{"formula": "Pd2Si", "sg": "P-62m", "case": "Mo impurity, Δμ_i ≤ 0 and vacancy E_f ≥ 0 as the only bounds on the rich limits, no limits from other compounds", "xc": "r²SCAN", "remark": "this method missed its lab check", "Q (V_Pd mechanism, equilibrium, Pd-rich, from the most stable site) [eV]": 3.24, "activation energy for Pd-vacancy-mediated diffusion at equilibrium under Si-rich conditions, referenced to the most stable site [eV]": 1.88}